Relaxed structures from a DFT study of these cases:
- an O vacancy with added NH near the interface of orthorhombic HfO2(100) on amorphous SiO2
- an O vacancy near the interface of orthorhombic HfO2(100) on amorphous SiO2

They can include metastable forms and reference structures, such as a clean host or a free molecule. Learned potentials proposed many of the starting structures, and made any amorphous part.

A periodic cell (HHf50NO173Si37, charge +1, net moment 1 μB), relaxed in r2SCAN:
262
Lattice="11.2608 0 0 0.0512 11.2991 0 0 0 25.829" pbc="T T T"
O 9.631 7.993 0.005
O 11.149 10.245 0.03
O 6.694 1.094 0.139
O 2.86 6.028 0.174
O 4.922 7.655 0.218
O 9.259 1.923 0.313
O 0.323 6.773 0.333
O 7.224 8.854 0.273
O 4.838 4.146 0.432
O 2.437 10.927 0.391
Hf 2.4 1.853 0.939
Hf 9.065 4.128 0.949
Hf 1.076 4.962 0.935
Hf 3.533 9.296 1.069
Hf 11.241 8.594 1.179
Hf 6.793 10.703 1.245
Hf 4.608 5.886 1.284
Hf 10.42 0.625 1.431
Hf 5.872 2.8 1.354
Hf 8.188 7.393 1.402
O 4.217 1.601 1.789
O 10.858 3.698 1.843
O 8.745 10.71 1.75
O 6.546 6.189 1.875
O 1.841 8.431 1.893
O 7.667 3.332 2.423
O 2.015 3.408 2.434
O 5.317 10.066 2.404
O 0.943 1.103 2.453
O 8.854 5.598 2.577
O 4.146 7.896 2.646
O 9.887 7.914 2.552
O 6.463 1.027 2.72
O 3.227 5.581 2.674
O 10.992 10.202 2.671
O 0.721 6.114 2.955
O 7.474 8.624 3.01
O 3.014 10.681 3.037
O 9.762 1.624 3.124
O 5.289 3.985 3.05
Hf 4.591 0.523 3.595
Hf 0.26 2.851 3.602
Hf 7.024 5.105 3.636
Hf 2.408 7.308 3.603
Hf 9.229 9.673 3.699
Hf 7.913 1.821 4.007
Hf 3.414 4.066 4.01
Hf 10.263 6.29 4.005
Hf 5.623 8.567 3.957
Hf 1.256 10.847 3.971
O 3.471 1.963 4.469
O 10.291 4.225 4.521
O 5.79 6.503 4.484
O 1.236 8.754 4.506
O 8.046 11.06 4.527
O 0.501 1.297 5.024
O 9.518 8.087 5.046
O 5.032 10.329 5.032
O 7.262 3.567 5.057
O 2.725 5.816 5.12
O 1.661 3.545 5.22
O 8.423 5.816 5.203
O 10.656 10.352 5.243
O 6.131 1.309 5.302
O 3.914 8.062 5.251
O 4.636 4.254 5.734
O 0.152 6.513 5.738
O 6.898 8.799 5.701
O 2.435 11.045 5.737
O 9.111 2.027 5.766
Hf 0.06 8.609 6.244
Hf 2.294 1.802 6.262
Hf 9.063 4.082 6.271
Hf 4.544 6.331 6.262
Hf 6.804 10.868 6.257
Hf 10.322 0.641 6.582
Hf 5.829 2.881 6.646
Hf 1.35 5.12 6.642
Hf 8.073 7.404 6.571
Hf 3.63 9.647 6.607
O 6.387 6.206 7.112
O 1.898 8.526 7.139
O 8.624 10.799 7.147
O 4.102 1.739 7.204
O 10.885 3.959 7.172
O 0.824 1.143 7.592
O 9.845 7.939 7.63
O 7.602 3.436 7.707
O 3.136 5.648 7.69
O 5.393 10.213 7.682
O 8.745 5.667 7.826
O 10.988 10.176 7.788
O 6.49 1.164 7.937
O 1.979 3.383 7.923
O 4.252 7.953 7.859
O 0.756 6.245 8.348
O 7.477 8.524 8.342
O 9.734 1.734 8.434
O 5.236 3.949 8.429
O 3.064 10.784 8.376
Hf 9.15 9.72 8.817
Hf 4.72 0.645 8.944
Hf 0.177 2.882 8.925
Hf 6.914 5.213 8.889
Hf 2.479 7.405 8.857
Hf 1.211 10.813 9.104
Hf 10.164 6.401 9.161
Hf 7.887 1.931 9.305
Hf 3.413 4.036 9.326
Hf 5.664 8.684 9.29
O 5.664 6.597 9.685
O 1.196 8.751 9.661
O 10.297 4.348 9.841
O 8.158 11.204 9.908
O 3.511 1.954 9.983
O 0.619 1.232 10.11
O 2.711 5.82 10.249
O 9.538 8.151 10.211
O 5.046 10.436 10.331
O 10.608 10.396 10.286
O 7.271 3.71 10.386
O 8.379 5.959 10.382
O 3.835 8.183 10.54
O 6.143 1.461 10.577
O 1.597 3.522 10.615
O 4.631 4.301 11.045
O 0.046 6.582 11.012
O 6.946 8.924 10.969
O 9.095 2.203 11.138
O 2.219 10.817 11.074
Hf 11.26 8.721 11.327
Hf 4.447 6.39 11.43
Hf 2.173 1.544 11.491
Hf 9.001 4.267 11.481
Hf 6.757 10.946 11.626
Hf 9.978 0.456 11.654
Hf 1.219 5.221 11.814
Hf 8.187 7.529 11.837
Hf 5.902 3.043 12.057
O 6.366 6.32 12.146
Hf 3.516 9.619 12.193
N 1.829 8.29 12.326
O 10.818 3.972 12.514
O 0.29 1.464 12.621
O 8.482 11.036 12.552
O 2.999 5.786 12.812
O 3.518 0.837 12.877
O 9.874 8.152 12.854
O 10.991 10.265 12.868
O 8.768 5.78 12.967
O 6.128 1.261 13.079
H 1.567 7.647 13.066
O 4.622 7.719 13.139
O 5.287 10.317 13.116
O 1.904 3.233 13.249
O 7.46 3.778 13.193
Si 0.281 2.856 13.42
O 4.519 3.323 13.538
Si 6.09 7.182 13.57
O 7.295 8.209 13.557
Si 4.859 0.492 13.761
O 0.828 5.849 13.772
Si 10.35 9.243 13.985
Si 7.809 5.117 14.129
O 2.732 9.791 14.066
Si 2.317 6.039 14.341
Si 3.169 3.425 14.371
O 6.459 5.95 14.603
O 0.379 8.669 14.766
O 11.004 2.679 14.88
Si 1.949 8.886 15.144
O 9.243 9.6 15.103
O 2.92 4.802 15.173
O 2.592 7.386 15.168
O 4.804 0.663 15.38
O 2.848 2.256 15.443
O 8.706 4.953 15.454
O 0.408 0.282 15.955
Si 11.035 1.741 16.202
Si 4.108 1.794 16.353
O 9.518 7.333 16.387
O 5.013 3.152 16.492
O 9.484 1.524 16.599
Si 9.237 8.924 16.6
O 1.887 9.521 16.64
Si 9.41 5.751 16.691
O 10.804 4.992 17.023
Si 0.64 10.442 17.122
O 7.465 3.081 17.229
O 0.559 2.601 17.321
O 7.819 9.144 17.402
O 10.506 9.618 17.36
Si 6.014 3.596 17.692
Si 8.642 2.168 17.819
O 3.692 1.36 17.858
Si 11.047 3.794 18.106
O 6.083 5.17 18.092
O 8.623 5.569 18.072
O 0.997 11.243 18.48
O 7.962 0.982 18.666
O 9.677 3.097 18.663
Si 7.087 8.91 18.868
O 5.55 2.772 18.999
Si 7.324 5.806 18.966
O 5.471 9.061 19.151
Si 4.263 1.852 19.32
O 0.663 4.309 19.331
O 7.309 7.375 19.267
O 1.26 6.892 19.669
O 10.016 0.008 19.91
Si 8.43 0.101 19.935
O 7.811 9.936 19.887
Si 0.348 10.932 19.932
O 4.753 0.558 20.126
O 0.511 9.352 20.106
O 3.288 2.66 20.353
O 7.458 5.053 20.382
Si 1.154 5.427 20.356
O 3.073 8.73 20.36
Si 1.544 8.222 20.558
Si 4.682 8.782 20.568
O 2.625 5.099 20.906
O 0.983 0.47 21.113
O 5.077 4.357 21.162
O 8.026 0.884 21.265
O 5.174 7.425 21.312
Si 3.568 3.905 21.396
O 0.173 5.509 21.648
Si 4.702 0.18 21.704
Si 6.576 4.616 21.66
O 5.057 9.905 21.681
O 1.111 7.91 22.094
O 7.221 3.26 22.234
O 3.27 0.456 22.338
Si 7.256 1.667 22.411
Si 1.697 0.679 22.531
O 5.77 1.05 22.547
O 6.484 5.765 22.804
Si 0.452 6.603 22.815
Si 5.449 7.015 22.859
O 3.393 3.674 23
O 1.399 2.154 23.132
O 4.068 6.688 23.627
O 1.243 10.899 23.645
O 10.35 6.773 23.661
O 6.16 8.212 23.721
O 8.107 1.423 23.772
O 1.596 6.178 23.862
Si 2.525 2.86 24.104
Si 2.806 6.949 24.639
O 3.32 1.748 24.948
O 2.629 8.479 25.142
Si 10.132 6.443 25.246
Si 5.857 8.684 25.218
Si 1.14 11.082 25.228
Si 7.897 1.938 25.258
O 1.877 3.587 25.468
O 10.623 4.788 25.498
O 7.401 3.437 25.618
O 5.184 10.11 25.605
O 0.582 1.251 25.756
O 8.587 5.899 25.802

A periodic cell (HHf50NO173Si37, charge +2), relaxed in r2SCAN:
262
Lattice="11.2608 0 0 0.0512 11.2991 0 0 0 25.829" pbc="T T T"
O 9.614 7.985 0.008
O 11.14 10.236 0.027
O 6.68 1.087 0.142
O 2.841 6.024 0.159
O 4.904 7.659 0.218
O 9.246 1.903 0.3
O 0.303 6.761 0.33
O 7.208 8.845 0.279
O 4.826 4.131 0.424
O 2.425 10.922 0.391
Hf 2.396 1.837 0.929
Hf 9.056 4.111 0.933
Hf 1.064 4.95 0.916
Hf 3.521 9.294 1.071
Hf 11.231 8.583 1.17
Hf 6.785 10.696 1.242
Hf 5.865 2.787 1.344
Hf 4.597 5.878 1.255
Hf 10.413 0.61 1.418
Hf 8.176 7.384 1.399
O 4.212 1.587 1.79
O 10.848 3.687 1.834
O 8.738 10.693 1.755
O 6.531 6.178 1.868
O 1.829 8.422 1.895
O 0.935 1.088 2.447
O 7.663 3.318 2.413
O 2.009 3.394 2.43
O 5.321 10.056 2.414
O 8.843 5.586 2.577
O 9.882 7.902 2.551
O 6.462 1.014 2.722
O 3.226 5.57 2.651
O 4.138 7.893 2.657
O 10.988 10.188 2.672
O 5.289 3.966 3.046
O 0.715 6.102 2.953
O 7.472 8.604 3.025
O 3.013 10.669 3.034
O 9.758 1.611 3.117
Hf 4.591 0.507 3.591
Hf 0.256 2.835 3.585
Hf 7.017 5.092 3.619
Hf 2.396 7.291 3.588
Hf 9.225 9.658 3.691
Hf 7.915 1.807 3.992
Hf 3.41 4.053 3.983
Hf 10.254 6.279 3.99
Hf 5.617 8.555 3.958
Hf 1.255 10.833 3.962
O 3.471 1.949 4.469
O 10.292 4.216 4.516
O 5.792 6.491 4.48
O 1.244 8.743 4.514
O 8.057 11.048 4.541
O 0.501 1.28 5.019
O 7.268 3.553 5.046
O 5.032 10.314 5.04
O 2.728 5.797 5.091
O 9.519 8.076 5.052
O 1.655 3.533 5.206
O 8.421 5.808 5.212
O 6.136 1.289 5.301
O 3.921 8.043 5.277
O 10.658 10.335 5.253
O 4.647 4.24 5.712
O 0.152 6.51 5.729
O 6.902 8.787 5.721
O 2.441 11.031 5.735
O 9.116 2.016 5.759
Hf 2.289 1.788 6.239
Hf 4.56 6.302 6.24
Hf 0.057 8.595 6.236
Hf 9.07 4.072 6.252
Hf 6.82 10.849 6.258
Hf 10.307 0.621 6.574
Hf 5.848 2.87 6.613
Hf 1.346 5.112 6.605
Hf 8.084 7.397 6.572
Hf 3.632 9.634 6.607
O 6.4 6.206 7.114
O 4.103 1.751 7.207
O 10.882 3.957 7.166
O 1.887 8.53 7.157
O 8.626 10.781 7.182
O 0.814 1.129 7.584
O 3.128 5.63 7.63
O 9.849 7.936 7.649
O 7.622 3.421 7.694
O 5.399 10.197 7.694
O 10.981 10.156 7.822
O 6.493 1.155 7.935
O 1.973 3.366 7.89
O 8.77 5.664 7.85
O 4.245 7.943 7.904
O 0.748 6.258 8.342
O 9.734 1.735 8.422
O 5.269 3.964 8.38
O 7.492 8.51 8.386
O 3.059 10.787 8.37
Hf 2.455 7.385 8.831
Hf 4.715 0.637 8.907
Hf 0.17 2.888 8.893
Hf 6.957 5.188 8.863
Hf 9.179 9.688 8.87
Hf 1.191 10.835 9.09
Hf 3.447 4.003 9.23
Hf 10.164 6.446 9.194
Hf 7.903 1.896 9.293
Hf 5.677 8.659 9.287
O 5.731 6.581 9.691
O 1.298 8.762 9.768
O 10.382 4.398 9.885
O 8.171 11.172 9.947
O 3.526 1.947 9.958
O 0.587 1.26 10.106
O 2.767 5.771 10.134
O 9.565 8.149 10.269
O 5.006 10.428 10.341
O 7.317 3.682 10.365
O 8.389 5.951 10.42
O 10.664 10.359 10.374
O 6.165 1.434 10.584
O 1.618 3.515 10.555
O 3.925 8.135 10.639
O 4.694 4.241 10.964
O 6.909 8.901 11.041
O 2.184 10.918 10.997
O 9.152 2.188 11.115
O 0.147 6.66 11.052
Hf 4.511 6.272 11.368
Hf 2.161 1.619 11.453
Hf 9.035 4.242 11.47
Hf 0.145 8.716 11.47
Hf 6.76 10.926 11.649
Hf 9.998 0.443 11.697
Hf 1.234 5.181 11.707
Hf 8.122 7.493 11.892
Hf 3.503 9.758 11.934
Hf 5.965 3.001 12.036
O 6.335 6.197 12.228
O 10.864 4.043 12.543
O 0.309 1.507 12.637
O 2.959 5.717 12.559
N 2.012 8.507 12.648
O 8.466 11.049 12.583
O 3.442 0.778 12.854
O 9.791 8.177 12.857
O 8.803 5.73 12.987
O 10.957 10.277 12.984
O 6.072 1.191 13.069
O 5.164 10.246 13.138
O 1.931 3.322 13.215
O 7.61 3.64 13.185
Si 0.326 2.903 13.43
O 4.546 3.288 13.441
O 4.477 7.09 13.656
O 7.141 8.027 13.657
O 2.28 9.604 13.73
Si 4.78 0.46 13.751
O 1.106 5.979 13.777
Si 6.079 6.851 13.762
Si 10.215 9.246 14.019
Si 2.832 6.374 14.12
Si 7.979 4.943 14.173
Si 3.233 3.571 14.306
H 0.385 6.378 14.274
O 6.6 5.641 14.714
O 0.167 8.518 14.831
O 11.026 2.791 14.882
O 3.221 5.026 14.966
Si 1.73 8.827 15.112
O 9.101 9.605 15.118
O 2.567 7.486 15.279
O 4.658 0.694 15.354
O 2.832 2.464 15.418
O 8.94 4.881 15.459
O 0.309 0.377 15.917
Si 10.986 1.847 16.196
Si 4.044 1.883 16.33
O 9.461 7.344 16.415
O 5.025 3.18 16.472
O 1.8 9.675 16.476
O 9.431 1.661 16.565
Si 9.164 8.937 16.62
Si 9.428 5.763 16.756
Si 0.554 10.537 17.075
O 10.842 5.098 17.181
O 0.536 2.655 17.329
O 7.441 3.163 17.271
O 10.45 9.669 17.317
O 7.76 9.156 17.425
Si 5.971 3.638 17.712
O 3.599 1.447 17.825
Si 8.616 2.239 17.837
O 6.008 5.207 18.14
O 8.539 5.565 18.057
Si 11.057 3.822 18.181
O 0.947 11.287 18.445
O 7.961 1.011 18.641
O 9.668 3.134 18.699
Si 7.039 8.925 18.894
O 5.498 2.776 18.988
Si 7.273 5.829 18.993
O 5.422 9.047 19.147
Si 4.193 1.879 19.302
O 7.303 7.397 19.301
O 0.704 4.25 19.412
O 1.236 6.871 19.671
Si 8.405 0.129 19.92
O 7.743 9.984 19.891
Si 0.323 10.929 19.904
O 10.038 11.284 19.893
O 0.502 9.346 20.02
O 4.658 0.554 20.073
O 3.248 2.69 20.357
O 7.44 5.065 20.397
Si 1.162 5.421 20.393
O 3.037 8.722 20.371
Si 1.504 8.218 20.539
Si 4.644 8.78 20.57
O 2.641 5.141 20.949
O 0.963 0.444 21.098
O 8.034 0.941 21.24
O 5.079 4.335 21.184
O 5.151 7.431 21.315
Si 3.56 3.917 21.413
Si 4.667 0.194 21.659
Si 6.571 4.624 21.684
O 0.161 5.507 21.665
O 5.034 9.921 21.657
O 1.033 7.942 22.071
O 3.249 0.465 22.329
O 7.233 3.285 22.272
Si 7.241 1.686 22.394
Si 1.675 0.669 22.517
O 5.745 1.083 22.468
O 6.466 5.781 22.818
Si 0.414 6.626 22.81
Si 5.43 7.028 22.861
O 3.376 3.672 23.012
O 1.376 2.143 23.123
O 4.051 6.702 23.631
O 1.23 10.889 23.636
O 10.313 6.776 23.661
O 6.139 8.23 23.718
O 8.066 1.39 23.763
O 1.569 6.218 23.852
Si 2.503 2.845 24.095
Si 2.784 6.962 24.634
O 3.301 1.733 24.94
Si 7.883 1.922 25.245
Si 10.112 6.436 25.242
O 2.608 8.488 25.152
Si 5.842 8.688 25.218
Si 1.131 11.072 25.219
O 1.862 3.574 25.462
O 10.609 4.779 25.485
O 7.392 3.423 25.608
O 5.172 10.112 25.617
O 0.572 1.24 25.751
O 8.572 5.889 25.805

A periodic cell (HHf50NO173Si37, charge +2), relaxed in r2SCAN:
262
Lattice="11.2608 0 0 0.0512 11.2991 0 0 0 25.829" pbc="T T T"
O 9.631 7.986 0.011
O 11.155 10.239 0.03
O 6.698 1.087 0.145
O 2.854 6.024 0.171
O 4.918 7.659 0.217
O 9.263 1.907 0.308
O 0.318 6.761 0.336
O 7.223 8.844 0.281
O 4.84 4.132 0.439
O 2.442 10.924 0.391
Hf 2.413 1.841 0.932
Hf 9.072 4.113 0.942
Hf 1.076 4.95 0.923
Hf 3.537 9.295 1.073
Hf 11.25 8.585 1.172
Hf 6.804 10.695 1.245
Hf 4.613 5.883 1.263
Hf 10.431 0.614 1.424
Hf 5.882 2.788 1.354
Hf 8.194 7.385 1.404
O 4.229 1.585 1.791
O 10.865 3.687 1.842
O 8.756 10.695 1.758
O 6.547 6.18 1.878
O 1.846 8.422 1.903
O 7.682 3.32 2.423
O 2.029 3.398 2.437
O 5.338 10.056 2.415
O 0.955 1.091 2.451
O 8.862 5.588 2.582
O 9.902 7.902 2.554
O 6.48 1.014 2.728
O 3.256 5.572 2.672
O 4.157 7.894 2.653
O 11.006 10.19 2.675
O 0.738 6.099 2.959
O 7.491 8.606 3.026
O 3.03 10.67 3.035
O 9.777 1.611 3.125
O 5.309 3.957 3.063
Hf 4.607 0.508 3.592
Hf 0.276 2.838 3.594
Hf 7.035 5.092 3.628
Hf 2.419 7.294 3.595
Hf 9.244 9.659 3.694
Hf 7.932 1.809 4.002
Hf 3.431 4.052 3.998
Hf 10.277 6.278 3.997
Hf 5.636 8.556 3.958
Hf 1.272 10.835 3.966
O 3.491 1.949 4.475
O 10.31 4.216 4.523
O 5.808 6.491 4.49
O 1.262 8.743 4.518
O 8.075 11.049 4.544
O 0.52 1.282 5.022
O 5.053 10.316 5.04
O 7.286 3.556 5.059
O 2.746 5.801 5.113
O 9.54 8.076 5.052
O 1.676 3.533 5.216
O 8.438 5.808 5.21
O 6.157 1.293 5.312
O 3.932 8.048 5.265
O 10.676 10.336 5.256
O 4.661 4.24 5.734
O 0.171 6.506 5.74
O 6.919 8.786 5.718
O 2.458 11.032 5.735
O 9.132 2.017 5.768
Hf 2.311 1.787 6.248
Hf 4.573 6.312 6.247
Hf 0.081 8.595 6.239
Hf 9.085 4.074 6.261
Hf 6.837 10.85 6.26
Hf 10.328 0.623 6.577
Hf 5.863 2.869 6.63
Hf 1.37 5.109 6.622
Hf 8.104 7.396 6.569
Hf 3.653 9.637 6.604
O 6.413 6.206 7.123
O 4.125 1.74 7.212
O 10.903 3.954 7.173
O 1.909 8.531 7.165
O 8.643 10.783 7.183
O 0.833 1.128 7.584
O 9.87 7.936 7.643
O 7.633 3.427 7.709
O 3.156 5.63 7.668
O 5.419 10.196 7.694
O 8.786 5.664 7.839
O 11.001 10.159 7.821
O 6.512 1.151 7.949
O 2 3.366 7.904
O 4.271 7.939 7.874
O 9.748 1.736 8.433
O 5.281 3.951 8.418
O 0.778 6.249 8.354
O 7.514 8.507 8.374
O 3.083 10.785 8.366
Hf 2.493 7.387 8.841
Hf 4.733 0.633 8.922
Hf 0.191 2.873 8.896
Hf 6.956 5.202 8.875
Hf 9.199 9.697 8.862
Hf 1.223 10.815 9.095
Hf 10.188 6.435 9.173
Hf 7.911 1.909 9.306
Hf 3.462 4.016 9.266
Hf 5.701 8.652 9.273
O 5.707 6.581 9.706
O 1.295 8.75 9.753
O 10.404 4.39 9.888
O 3.556 1.955 9.974
O 8.217 11.189 9.966
O 0.625 1.236 10.098
O 2.752 5.778 10.202
O 9.585 8.148 10.245
O 5.027 10.409 10.343
O 7.301 3.692 10.383
O 8.42 5.942 10.383
O 10.682 10.359 10.37
O 6.177 1.432 10.596
O 1.629 3.499 10.553
O 3.879 8.129 10.566
O 4.652 4.273 11.041
O 6.941 8.917 10.998
O 2.268 10.888 11.003
O 9.145 2.199 11.128
O 0.14 6.646 11.059
Hf 4.494 6.33 11.444
Hf 2.187 1.578 11.458
Hf 9.03 4.251 11.472
Hf 0.155 8.727 11.463
Hf 9.979 0.438 11.682
Hf 1.226 5.157 11.667
Hf 6.763 10.933 11.656
Hf 8.189 7.51 11.822
Hf 3.555 9.658 11.957
Hf 5.946 3.03 12.056
O 6.417 6.233 12.155
O 10.858 3.999 12.505
O 0.32 1.479 12.617
N 1.948 8.542 12.639
O 8.464 11.054 12.599
O 2.858 5.83 12.695
O 9.848 8.165 12.848
O 3.453 0.861 12.91
O 8.839 5.751 12.976
O 10.948 10.296 12.982
O 6.083 1.235 13.086
O 5.183 10.295 13.134
O 1.916 3.318 13.22
O 7.553 3.716 13.189
O 4.625 7.462 13.29
Si 0.311 2.872 13.408
O 4.55 3.363 13.514
Si 6.141 7.041 13.618
O 7.289 8.133 13.565
O 2.285 9.616 13.722
Si 4.798 0.495 13.764
O 0.812 5.89 13.851
Si 10.213 9.259 14.009
Si 7.916 5.041 14.145
Si 2.408 6.2 14.242
H 0.064 6.406 14.178
Si 3.197 3.513 14.335
O 6.562 5.83 14.641
O 0.164 8.533 14.835
O 11.007 2.758 14.86
O 3.002 4.945 15.053
Si 1.727 8.839 15.085
O 9.113 9.615 15.124
O 2.541 7.457 15.212
O 4.709 0.692 15.378
O 2.825 2.384 15.429
O 8.84 4.921 15.457
O 0.318 0.359 15.924
Si 10.978 1.827 16.186
Si 4.058 1.86 16.351
O 9.462 7.347 16.409
O 4.99 3.196 16.493
O 1.825 9.655 16.465
O 9.424 1.637 16.562
Si 9.176 8.941 16.623
Si 9.396 5.766 16.746
O 10.812 5.075 17.125
Si 0.577 10.519 17.077
O 0.524 2.649 17.313
O 7.427 3.152 17.256
O 10.474 9.652 17.323
O 7.777 9.161 17.436
Si 5.967 3.641 17.716
O 3.623 1.419 17.845
Si 8.604 2.229 17.826
O 6.017 5.21 18.142
O 8.55 5.573 18.075
Si 11.039 3.821 18.153
O 0.983 11.26 18.448
O 7.951 1.011 18.645
O 9.655 3.132 18.68
Si 7.053 8.93 18.905
O 5.507 2.781 18.998
Si 7.276 5.832 19.004
O 5.435 9.056 19.158
Si 4.213 1.87 19.317
O 7.307 7.4 19.312
O 0.681 4.273 19.379
O 1.234 6.879 19.668
O 10.002 0.005 19.865
Si 8.418 0.135 19.921
O 7.763 9.985 19.902
Si 0.335 10.931 19.906
O 0.496 9.347 20.048
O 4.696 0.556 20.095
O 3.256 2.679 20.363
O 7.44 5.063 20.404
Si 1.156 5.423 20.379
O 3.041 8.722 20.364
Si 1.509 8.219 20.547
Si 4.648 8.779 20.576
O 2.636 5.129 20.923
O 0.971 0.449 21.1
O 8.057 0.944 21.245
O 5.076 4.34 21.184
O 5.152 7.427 21.318
Si 3.558 3.915 21.409
Si 4.683 0.189 21.678
Si 6.568 4.621 21.69
O 0.169 5.502 21.663
O 5.029 9.912 21.673
O 1.055 7.929 22.08
O 3.26 0.475 22.33
O 7.226 3.278 22.274
Si 7.258 1.68 22.404
Si 1.684 0.674 22.519
O 5.771 1.059 22.494
O 6.468 5.777 22.823
Si 0.429 6.615 22.815
Si 5.436 7.027 22.866
O 3.372 3.681 23.009
O 1.382 2.146 23.126
O 4.057 6.702 23.636
O 1.245 10.891 23.638
O 10.328 6.77 23.664
O 6.151 8.228 23.719
O 8.092 1.399 23.77
O 1.581 6.206 23.86
Si 2.509 2.849 24.098
Si 2.793 6.958 24.643
O 3.313 1.738 24.939
Si 10.126 6.435 25.247
O 2.614 8.485 25.159
Si 5.857 8.687 25.219
Si 1.146 11.075 25.222
Si 7.9 1.925 25.253
O 1.873 3.576 25.467
O 10.623 4.778 25.492
O 7.407 3.425 25.618
O 5.188 10.112 25.618
O 0.588 1.242 25.755
O 8.586 5.89 25.809
